nickel monoaluminide (space group Pm-3m), F bound to the Ni vacancy, F adjacent to 2 Al
functional: r2SCAN
closest F-Al contact: 1.93 Å
F offset from the closest perfect-lattice Ni position (a vacancy): 0.72 Å

Σ3 (110) twist grain boundary in rock-salt MgO
functional: PBEsol
remark: not checked against measurements
interfacial energy of the grain boundary: 2.394 J m⁻²

dissociative electron attachment to gas-phase NiHF yielding NiF⁻ + H
functional: r2SCAN-D4//ωB97X-D3(BJ)
remark: not checked against measurements; a ground state's spin is unsure
0 K thermochemical limit for the reaction: 1.33 eV

third transition state in the aqueous cleavage of the Si-N bond of Si(OH)3-N(SiH3)2 (a cluster model of silicon nitride) by F⁻ with NH4⁺, 3 further explicit waters, etchant at 1 mol/L, its parts already together, associative path; at this point: Si-N breaks and H transfer
functional: B3LYP-D4/C-PCM
d(Si–N) for the bond to the leaving group: 2.382 Å
magnitude of the imaginary vibrational frequency: 201 cm-1

amorphous oxide with a metal composition of In:Ga:Zn = 3:1:2, O atom (bonded to 2 In and 2 Zn; 3.73 Å from the defect) at interstitial H (charge -1; as H on metal; nearest metals In at 1.8 Å, In at 2.1 Å, Zn at 2.6 Å, Ga at 3.1 Å and In at 3.2 Å)
functional: LAK on r2SCAN geometries
remark: such values missed their lab check; a learned potential made the glass; usually not the lowest form at this charge
C_Q(¹⁷O): 2.32 MHz

C (space group Fd-3m), B migration by the interstitial mechanism, path: the lowest for long-range travel, charge -1
functional: HSE06
remark: the same calculation in r2SCAN missed its lab check
lowest eigenvalue of the saddle-point elastic dipole tensor relative to the orientation-averaged ground state (positive for lattice expansion): -29.9 eV
middle eigenvalue of ΔP = P_saddle − ⟨P_ground state⟩, with ⟨ ⟩ the average over orientations (positive for lattice expansion): 4.4 eV
ΔP_max, largest principal elastic dipole of the transition state after subtracting the orientation-averaged ground-state dipole (positive for dilatation of the crystal): 18.9 eV

gaseous CoCl(OH), name: chloro(hydroxo)cobalt
functional: ωB97M-V//ωB97X-D3(BJ)
energy change on structural relaxation of the cation after vertical ionization: -0.17 eV
negative-ion energy change on relaxing from the neutral's geometry: -0.20 eV

surface reaction Ta(CH3O)2(NH)(ads) + H(ads) → Ta(CH3O)(NH)(ads) + CH3OH(ads) on N-terminated ε-TaN(10-11)
functional: r2SCAN+rVV10//rev-vdW-DF2
remark: the same calculation in rev-vdW-DF2 missed its lab check; the saddle is only one stage's, and another may be higher; DFT didn't follow the whole path
activation energy relative to the separately adsorbed reactants: 3.14 eV